DFT results

We ran r2SCAN, from the optical spectrum on ZrNiAl-type LaPtSn (wavelength: 633, thickness: 10) and found that its Drude plasma frequency is 2.09 eV.
We ran r2SCAN, from the optical spectrum on RhPdGa [Pnma] and found that its Drude plasma frequency is 3.41 eV.
When Y<sub>2</sub>PdAg [Fm-3m] (wavelength: 633, thickness: 10) is calculated with PBEsol, from the optical spectrum, the Drude plasma frequency is 5.40 eV.
When BaIr<sub>2</sub>P<sub>2</sub> [I4/mmm] is calculated with r2SCAN+rVV10, from the optical spectrum, the Drude plasma frequency is 4.34 eV.